DFT results

1. the reaction BBr2* → BBr* + Br* on Mo(321): harmonic transition-state theory on r²SCAN+rVV10//rev-vdW-DF2 (remark: the same calculation in rev-vdW-DF2 missed its lab check on barriers) log10(k1/s⁻¹), forward step, T = 200 °C 12.3, log10(k1/s⁻¹), forward step, T = 300 °C 12.3, log10(k1/s⁻¹), forward step, T = 400 °C 12.4, log10 of the reverse rate constant in s⁻¹ at 300 °C, per site at unit coverages -6.2
2. reaction Ru(tmm)* → Ru* + tmm* on Ru(0001), tmm: trimethylenemethane: harmonic transition-state theory on optB88-vdW//rev-vdW-DF2 (remark: the same calculation in rev-vdW-DF2 missed its lab check on barriers) log10(k1/s⁻¹), forward step, T = 200 °C 8.2, log10(k1/s⁻¹), forward step, T = 300 °C 9.0, log10(k1/s⁻¹), forward step, T = 400 °C 9.5, log10 of the reverse rate constant in s⁻¹ at 300 °C, per site at unit coverages 5.7
3. the reaction Rh(acac)(cod)* → Rh(cod)* + acac* on Rh(111) precovered with 0.6 acac per nm², 1.57 nm² cell, acac: acetylacetonate, cod: 1,5-cyclooctadiene: harmonic transition-state theory on optB88-vdW//rev-vdW-DF2 (remark: the same calculation in rev-vdW-DF2 missed its lab check on clean surfaces' barriers; DFT didn't follow the whole path; may be too fast, as any rise to the separated fragments isn't counted) log10(k1/s⁻¹), forward step, T = 200 °C 10.2, log10(k1/s⁻¹), forward step, T = 300 °C 10.8, log10(k1/s⁻¹), forward step, T = 400 °C 11.2, log10 of the reactive sticking probability at 300 °C, assuming no blocking by the layer 0.0